Simulation summary

When monoclinic Ca<sub>6</sub>Sc<sub>2</sub>N<sub>2</sub>Bi<sub>3</sub>Sb (space group #5) is calculated with r²SCAN, the mean distance from Sb to its 9 nearest neighbours is 3.256 Å and the mean distance from Bi to its 9 nearest neighbours is 3.273 Å.